Calculated properties

With rev-vdW-DF2//r2SCAN+rVV10, we obtain for the reaction N(surface) + 3/2 Br2(g) → 3 Br(surface) + 1/2 N2(g) on initially clean (101̄0) surface of GaN after 1.0 N per nm² have each been replaced by 3 Br (in-plane supercell area: 0.99 nm2) (remark: not checked against measurements) a mean reaction energy between zero coverage and this coverage of -4.75 eV.

With ωB97M-V/C-PCM//B3LYP-D4, we obtain for the breaking of the Si–N bond by two molecules of aqueous HF in a Si(NH₂)(OH)₂-NHSiH₃ cluster representing silicon nitride (1 M pre-complexed etchant, +3 explicit H2O, associative route) (remark: this method missed its lab check; probably overstates the barrier, as another protonated group would leave first; ωB97M-V's Si-N barriers are far below those from measured etch rates) an overall free-energy barrier ΔG‡ (25 °C, largest climb from the reactants or any earlier minimum) of 36.1 kJ mol⁻¹ and a log10 of the Eyring rate constant per bond (s⁻¹) at 25 °C and 1 M preassociated etchant of 6.5.

Calculations on substitutional Ca on the Sn site (CaSn) in rutile tin dioxide (space group #136) (charge +1, spin 3/2, about Cs symmetry, nucleus: Sn with 6 O at 2.00 to 2.11 Å, 2.09 Å from the atom with the most spin) with DD-PBE0 on HSE06 geometries (remark: the ground state is unsure) yield an integrated spin magnetization in the atom's Voronoi volume of -0.014 electrons.

With HSE06 on r2SCAN geometries, we obtain for an O atom (bonded to 1 In and 2 Ga; 2.87 Å from the defect) at an O vacancy holding one H (charge +1; as H on metal; the missing O was bonded to 2 In and 2 Zn; nearest metals Zn at 2.0 Å, In at 2.1 Å, In at 2.1 Å, Ga at 3.7 Å and Ga at 3.7 Å) in amorphous 5:1:6 indium-gallium-zinc oxide (remark: such values missed their lab check; a learned potential made the glass; includes a lasting rearrangement of the glass) a ¹⁷O quadrupolar coupling constant C_Q of 4.55 MHz.

With r2SCAN+rVV10, we obtain for the P21/c monoclinic phase of HfO₂ with Sr dopants on 3.12% of cation sites and Mo co-dopants on 3.12% (fully relaxed, single Hf₃₀SrMoO₆₄ SQS) an effective coordination number of oxygen of 3.3 and an average bond length of O of 2.121 Å.

With r2SCAN+rVV10, we obtain for a vacuum-separated Hf₀.₅Zr₀.₅O₂ (110) slab containing 6 cation planes and constructed from the tetragonal structure (space group P42/nmc) (indexed with a 3.6 × 3.6 × 5.2 Å unit cell, Hf and Zr alternating plane by plane, on every face 1 × (3 O substituted by 2 N) per 26 Å² cell) (remark: not checked against measurements; it may have no barrier to the lower form; only metastable) a film-interior average bond length of nitrogen bound to 4 cations of 2.05 Å and a mean Bader atomic charge of N with cation coordination number 4 inside the film of -1.59 e.

With r2SCAN meta-GGA, we obtain for an In atom (bonded to 6 O; 2.86 Å from the defect) at interstitial H (charge -1; as a hydroxyl; nearest metals Zn at 2.6 Å, In at 2.6 Å, In at 2.9 Å, In at 2.9 Å and In at 3.0 Å) in amorphous 2:1:2 indium-gallium-zinc oxide (remark: such values missed their lab check, which had only other elements; a learned potential made the glass; it may ionize in a larger cell; metals trap two of the electrons, and in HSE06 such forms are almost never as stable as charge +1) a QCC C_Q for In-115 of -189 MHz and a quadrupolar asymmetry of 0.72.

Calculations on the reaction Ru(CH3)Cp(CO)2* → Ru(CH3)(CO)2* + (Cp)* on Ru(0001) precovered with 7.5 NH per nm² (1.59 nm² cell) with RPBE//rev-vdW-DF2 (remark: the layer has a lower arrangement that the search missed; DFT didn't follow the whole path; an earlier saddle may be higher) yield an ETS − E(gas-phase reactant) of 2.72 eV.

With ωB97M-V//r2SCAN+rVV10, we obtain for the ligand transfer O* + GeF4 → O-GeF3* + F*, which hands F to a top Si atom (originally bonded to 4 O) on amorphous SiO₂ (1.4 free OH per nm²) (in-plane supercell area: 1.45 nm2) (remark: not checked against measurements; a higher saddle may lie on the way; one patch of a glass that a learned potential made; the saddle covers only a later part of the step; the saddle covers only part of the step; the site is in a strained three-membered ring; the surface is metastable, as it has a lower form) an energy barrier for the back reaction of 2.01 eV.

With HSE06 on r2SCAN geometries, we obtain for an Rh atom dissolved interstitially in amorphous SiBCN with 8% H content (net charge -1, Fermi energy at midgap, cell average over ground-state sites) (remark: not checked against measurements; the glass is a bond-switching model; the guest binds to a flaw of the glass in some cells; the glass settled further in some cells) a solution energy relative to a free rhodium atom of -4.41 eV.

With r2SCAN+rVV10, we obtain for a surface O atom (bonded to H and 2 Zr, and to Si of the adsorbate; 0.2 Å above the adsorbate-free surface's top heavy atom) beside intact adsorbed trisilylamine on ZrO₂(1̄11) (monoclinic, hydroxylated, bridging OH at 4.5 nm⁻²) (θ = 0.75 nm⁻²) a d_O-H of 0.96 Å, a length of the shortest oxygen–zirconium bond of 2.27 Å, a d_max(O–Zr) of 2.74 Å and an interatomic distance of the O-Si bond (substrate to adsorbate) of 1.87 Å.

With ωB97M-V/C-PCM//B3LYP-D4, we obtain for Ta–O scission by 2 HF(aq) in the TaO(OH)₂-OTaO(OH)₂ cluster representing Ta₂O₅ (microsolvated by 3 additional H2O, c(preassociated etchant) = 1 mol/L, entering ligand first adds to the metal center) (remark: this method missed its lab check; rough, as its top isn't a saddle; the metal has fewer neighbors than in many solids, so may react far more easily than its film; the metal may hold too few waters; ωB97M-V's barriers on metals are below measured ones; forms with a further bridge, which can be much lower, were left out) a log10 of the Eyring rate constant per bond (s⁻¹) at 25 °C and 1 M preassociated etchant of -3.4.

Calculations on the Au interstitial (Auᵢ) in normal spinel magnesium aluminate with r2SCAN with HSE06 band edges (remark: a lower state may be missing) yield a zero-phonon line for hole capture in charge state -1 of 5.03 eV, a dFC (hole capture, initial charge state -1) of 1.35 eV, an average phonon energy ⟨ħω⟩ for hole trapping at a defect of charge -1 of 70 meV, a classical barrier for nonradiative hole capture in charge state -1 of 2.51 eV and an emission FWHM at 300 K for hole capture in charge state -1 of 0.77 eV.

With harmonic transition-state theory on RPBE//rev-vdW-DF2, we obtain for the reaction Mo(CH2CHCH2)(CO)2* → Mo(CH2CHCH2)(CO)* + CO* on Mo(111) a 200 °C forward rate constant, log10(k/s⁻¹) of 12.6, a 300 °C forward rate constant, log10(k/s⁻¹) of 12.7 and a 400 °C forward rate constant, log10(k/s⁻¹) of 12.7.

With a mean-field microkinetic model on rev-vdW-DF2 (worse than guessing on published processes), we obtain for three-step thermal ALD of Ni₂Si on nickel-terminated δ-phase Ni₂Si(100) (lattice constants b < a < c) with Ni(CH₂CHCH₂)₂, SiCl₄ and H₂ pulsed in that order (doses: 10 Pa for 2 s then 100 Pa for 10 s then 100 Pa for 10 s, with 5 s purges) (remark: this model missed its lab check; growth from the precursor alone may be false; the precursor already loosens a ligand as it lands; the model has no sink for the precursor's carbon, so any that stays limits growth; self-limited growth, off the film's composition) a net Ni growth per cycle at 100 °C of 3.3 atoms/nm².

Calculations on N on C's site next to interstitial H in C (space group Fd-3m) (charge +1, C3v symmetry, atom: the defect's H, with 1 N and 1 C as neighbours) with r2SCAN meta-GGA yield an Einstein frequency along the stiffest axis (all other atoms fixed) of 2569 cm⁻¹, an Einstein wavenumber along the intermediate principal axis (all other atoms fixed) of 1119 cm⁻¹ and a lowest vibrational wavenumber from the single-atom partial Hessian (all other atoms frozen) of 1114 cm⁻¹.

With ωB97X-D3(BJ), we obtain for gaseous Ti(MeCp)H3⁺ (doublet, rearranged, cation of: trihydrido(methylcyclopentadienyl)titanium) a shortest Ti–C interatomic distance of 2.343 Å and a shortest Ti–H interatomic distance of 1.691 Å.

With r2SCAN+rVV10, we obtain for acetic acid adsorbed on Cu(100), with half a layer of Cl in fourfold hollows (c(2×2)) (undissociated, 0.99 molecules/nm²) a minimum nonbonded H(ads)···Cl(surf) distance of 2.75 Å, a largest adsorption-induced change in C-O bond length of -0.005 Å, a largest adsorption-induced change in C-H bond length of -0.002 Å and a largest adsorption-induced change in O-H bond length of 0.002 Å.

With B2GP-PLYP-D3(BJ)//ωB97X-D3(BJ), we obtain for the gas-phase dissociative ionization e⁻ + Mn(iPr-amd)2 → Mn(iPr-amd)⁺ + iPr-amd + 2 e⁻ (iPr-amd: N,N'-diisopropylacetamidinato) (remark: not checked against measurements) a thermochemical reaction threshold ΔE(0 K) of 10.04 eV.

With BEEF-vdW + harmonic transition-state theory on rescaled rev-vdW-DF2 geometries and vibrations, we obtain for migration of atomic hydrogen into the Ir(211) stepped surface (15.1 H atoms per nm² adsorbed (11 per cell), weakest-bound atom only, from the most stable surface site to the most stable site no deeper than 2.15 Å, remaining H left on the surface, over-the-barrier only) (remark: not checked against measurements; a lower route may have been missed) a rate constant at 200 °C expressed as log₁₀(k/s⁻¹) of -0.5, a rate constant at 300 °C expressed as log₁₀(k/s⁻¹) of 1.9 and a rate constant at 400 °C expressed as log₁₀(k/s⁻¹) of 3.5.

Calculations on Ag interstitial migration in palladium silicide (Pd₂Si) (space group #189) with r2SCAN meta-GGA yield a QTAIM charge of Ag in the ground-state configuration of -0.05 e, a local magnetic moment on Ag in the most stable configuration of 0 μB, a ΔV_rel (ground state) of 20.1 Å³, a shortest Ag-Si distance in the lowest-energy state of 2.55 Å and a shortest Ag-Pd distance in the lowest-energy state of 2.61 Å.

With rev-vdW-DF2//r2SCAN+rVV10, we obtain for the removal of one surface atom as SiO(g) on Cl-terminated Si₀.₅Ge₀.₅(100)-(2×1) (one Cl per dimer atom) after adsorption of 13.1 O atoms/nm² (in-plane supercell area: 1.23 nm2) (remark: not checked against measurements; a rebuilt layer, which a real surface needn't reach; an upper bound; one random arrangement of the alloy) an energy required for removal at the least strongly held site found, any ligands being taken from the surface of 5.01 eV.

With optB88-vdW//rev-vdW-DF2, we obtain for the reaction AlH(CH3)2* → Al(CH3)2* + H* on Al/Co-terminated CoAl(110) precovered with 14.3 Al per nm² (0.91 nm² cell) (remark: the same calculation in rev-vdW-DF2 missed its lab check on clean surfaces' barriers; it may split as it lands) an activation energy (Ea) relative to the adsorbed reactant state of 0.17 eV.

With r2SCAN meta-GGA, we obtain for substitutional Ru on the Al site (RuAl) in rhodium aluminide (RhAl) (space group #221) (remark: not checked against measurements) a dissolution energy of Ru with elemental bulk Ru and Al as reference states of 3.68 eV.